Calculated properties

MoSi₂ (space group Pnma), Al incorporated on the Si sublattice (AlSi) (10-fold site), 1 in 16 by vdW-DF2 => electronic DOS in a window of about ±0.4 eV centered on the Fermi energy 0.205 states/eV per atom
PbF₃, slab model of the (001) surface, about 9 Å thick, with Cl for the outermost F by DFT (LDA) => conduction band minimum below the vacuum level 5.89 eV
wurtz-kesterite SnCoLi₂S₄, Bi incorporated on the Co sublattice (BiCo), 1 in 4 by DFT-r2SCAN => ΔE_sub 1.71 eV
LaRuIrAsP (space group C2221) by DFT-HSE06 => average volume per atom 18.4 Å3/atom
La2W3O12 (space group C2/c) by DFT-r2SCAN => computed band gap Eg 4.19 eV
Cu₂ScO₄ (space group C2/c), La incorporated on the Sc sublattice (LaSc), 1 in 4 by DFT-HSE06 => ΔE_sub 0.10 eV
TiCoNiZn (space group F-43m), (110) surface, 4.1 Å film by OFR2 => computed band gap Eg 0.00 eV
4Hc-TaSe₂, C incorporated on the Se sublattice (CSe) (site 1 of 4), 1 in 24 by BEEF-vdW (remark: doubtful: it includes the strain energy of another functional's geometry) => ΔE_sub 2.41 eV